First-principles data

gaseous GeH2Ph, name: dihydrido(phenyl)germanium / PBE0-D3(BJ)//ωB97X-D3(BJ) (remark: not checked against measurements) / vertical ionization energy: 7.49 eV / adiabatic IP: 6.78 eV / vertical electron affinity (VEA): 1.11 eV / adiabatic EA: 1.66 eV / vertical electron detachment energy of the anion: 2.16 eV
SiH3N(CH3)2 + N2H4 → SiH3NHNH2 + HN(CH3)2 (gas-phase protonolysis) / PW6B95-D3(BJ)//ωB97X-D3(BJ) / H(products) − H(reactants) at 298 K: 1.6 kJ/mol
amorphous phase of InGaZnO4 (3 K/ps quench), O atom (bonded to 1 Ga and 2 Zn; 2.90 Å from the defect) at interstitial H (charge +1; as a hydroxyl; nearest metals Zn at 2.4 Å, In at 2.7 Å, Zn at 2.9 Å, Ga at 3.0 Å and Zn at 3.0 Å) / LAK on r²SCAN geometries (remark: such values missed their lab check; a learned potential made the glass; includes a lasting rearrangement of the glass) / ¹⁷O quadrupolar coupling constant C_Q: 3.35 MHz
gas-phase reaction C6H5NH2 + Si(NH2)(OSiH3)3 → NH3 + Si(OSiH3)3(NHC6H5), second reactant: a molecular model of an amino group on oxide; surface modeled: silicon oxynitride / r²SCAN-D4//ωB97X-D3(BJ) (remark: not checked against measurements) / H(TS) − H(separated reactants) at 298 K on the singlet (S = 0) surface: 100.4 kJ/mol
cubic Rh in Fm-3m, substitutional Mn on the Rh site at the 1/2⟨110⟩ edge dislocation, Burgers vector 1/2⟨110⟩, line along ⟨112⟩, glide plane (111), one defect per 9.3 Å of line / r²SCAN on PBEsol geometries (remark: this method missed its lab check in other metals) / segregation energy to the dislocation, sign chosen so that positive means attraction: 0.14 eV
polar orthorhombic (Pca21) Hf0.5Zr0.5O2 with Ge on 6.25% of the cation sites, clamped to the polar phase's (111) plane at 0% biaxial strain, in its own lowest orientation, one quasi-random Hf15Zr15Ge2O64 cell / r²SCAN+rVV10 (remark: not checked against measurements) / energy referenced to the polar Pca21 film: 0.0 meV per formula unit
P4mm KNbO3(001) slab between two SrO-terminated SrVO3(001) electrodes held at the same potential, 17 cation planes thick, ending in NbO2, cubic perovskite SrVO3 strained to fit the film, abrupt single-domain model, planes counted from the interface that the polarization points away from / r²SCAN+rVV10 (remark: not checked against measurements) / out-of-plane polar cation–anion displacement in cation layer 13: 0.04 angstrom / out-of-plane polar cation–anion displacement in cation layer 14: 0.01 angstrom / out-of-plane polar cation–anion displacement in cation layer 15: -0.02 angstrom / out-of-plane polar cation–anion displacement in cation layer 16: -0.04 angstrom / out-of-plane polar cation–anion displacement in cation layer 17: -0.11 angstrom
borophosphosilicate glass with a 3:2:14 molar ratio of boron to phosphorus to silicon (model composition Si28B6P4O75), reaction B-O + H2 → B-H + H-O of one molecule with one B-O bond, at one 1.35 Å bond picked for a low transition state, with the attacked B bonded to 3 O, and the leaving O to 1 B and 1 Si at an angle of 134° to the bond / r²SCAN+rVV10 (remark: not checked against measurements; the glass is a bond-switching model) / relative energy ΔE of the reactant complex (free gas + empty glass = 0): 0.13 eV